Crystal & Symmetry & Method & Remark & Electron effective mass [m_e] \\
\hline
In$_2$AlGa$_3$Sb$_6$ & P1 & r²SCAN & - & 0.03 \\
SrIn$_2$Se$_4$ & I422 & r2SCAN+D3(BJ) & doubtful & 0.24 \\
ZnAl$_2$TiO$_6$ & R3 & r2SCAN+D3(BJ) & doubtful & 3.26 \\
PoAl2S4 & I4/m & GGA-PBEsol & doubtful & 0.41 \\
Cd$_3$MgSe$_3$Te & P3m1 & r2SCAN-L & - & 0.12 \\
SnPb$_3$O$_6$ & R3 & GGA-PBEsol & - & 1.51 \\
KLiSe$_6$At$_2$ & R3 & AK13 & doubtful & 0.71 \\
HgAg$_2$SiS$_4$ & I$\bar{4}$2m & r²SCAN & - & 0.18 \\
CaGeF6 & Fm-3m & LDA & - & 0.66 \\
GaAlB$_2$P$_4$ & Pm & r2SCAN+SOC & doubtful & 0.33 \\
GaAlNP & Pmc2$_1$ & MS0 & - & 0.27 \\
ordered In$_{0.5}$Ga$_{0.5}$S & Pmn2$_1$ & r2SCAN+D4 & - & 0.37 \\
Ba3Lu4O9 & R-3 & r2SCAN+rVV10 & - & 0.49 \\
TiRuAl$_2$ & F$\bar{4}$3m & vdW-DF3-opt1 & - & 0.41 \\
YNbO$_4$ & Cmmm & LDA & - & 0.79 \\
Cs$_2$MnCl$_5$Br & I4mm & GGA-PBEsol & doubtful & 0.98 \\
Tl$_2$PtBr$_4$Cl$_2$ & I4/mmm & r2SCAN+SOC & - & 0.53 \\
PbSn$_3$Se$_3$S & Amm2 & LAK & doubtful: it relaxed to a cell whose proportions differ from the given one's by over 8% & 0.22 \\
LaSrS2F & P4/nmm & GGA-PBEsol & doubtful: the gap is so narrow that the bands may be inverted & 0.40 \\
CaCd$_2$ZnTe$_4$ & R3m & SG4 & - & 0.10 \\
RbKCa$_2$As$_2$ & P4mm & rSCAN & - & 0.25 \\
K$_2$CdCl$_4$ & C2/m & r²SCAN & - & 0.46 \\
CaCdO2 & R-3m & vdW-DF-cx & - & 0.28 \\
Ti$_2$Pt$_2$GePb & R3m & EV93 & - & 0.69 \\
Ca$_3$In$_3$S$_3$ICl$_2$ & Cm & optB88-vdW & doubtful & 1.09 \\
SrCaAg$_4$S$_4$ & C2/m & MS-B86bl & - & 0.19 \\
Bi$_2$TeO$_6$ & Ccce & GGA-PBEsol & - & 0.53 \\
ScNbO$_4$ & Pnc2 & r²SCAN & doubtful & 2.67 \\
ScSbSe3 & P21/m & optB86b-vdW & - & 0.72 \\
CsMgRhCl$_6$ & P312 & GGA-PBEsol & doubtful & 4.06 \\
CaMg$_7$Se$_8$ & F$\bar{4}$3m & r²SCAN & - & 0.22 \\
FrKBrCl & P2/m & mBEEF & - & 0.42 \\